Simulation summary

We ran ωB97M-V//ωB97X-D3(BJ) on the gas-phase dissociative electron attachment e⁻ + InH(NMe2)2 → In(NMe2)2 + H⁻ (remark: not checked against measurements) and found that its thermodynamic threshold energy at 0 K is 2.26 eV.
When the gas-phase dissociative ionization e⁻ + GaCl2(OSiH3) → GaCl2 + SiH3O⁺ (rearranged) + 2 e⁻ is calculated with r²SCAN-D4//ωB97X-D3(BJ) (remark: not checked against measurements), the thermodynamic threshold energy at 0 K is 10.56 eV.
We ran ωB97M-V//ωB97X-D3(BJ) on the gas-phase dissociative ionization e⁻ + nBuNH2 → nBu + NH2⁺ + 2 e⁻ (parent molecule: butylamine) and found that its thermodynamic threshold energy at 0 K is 14.72 eV.
We ran ωB97M-V//ωB97X-D3(BJ) on the gas-phase dissociative ionization e⁻ + ZnEt2(PMe3) → ZnEt(PMe3) + C2H5⁺ + 2 e⁻ (remark: not checked against measurements) and found that its thermodynamic threshold energy at 0 K is 10.86 eV.